Si(111), with one OH on each top Si atom, recoil ejection of Si(OH) from the surface, 7.871 eV center-of-mass recoil of Si(OH) along the outward normal, with its Si atom 2.15 Å below the highest atom and 3 Si-Si bonds to the substrate, cell area 1.15 nm², T = 0 K, one trajectory by r2SCAN molecular dynamics => potential energy gained by the system at time 8.8 fs 0.89 eV, potential energy gained by the system at time 19.3 fs 2.94 eV, potential energy gained by the system at time 31.3 fs 4.74 eV, potential energy gained by the system at time 47.8 fs 5.51 eV, potential energy gained by the system at time 67.3 fs 5.89 eV, potential energy gained by the system at time 88.3 fs 6.65 eV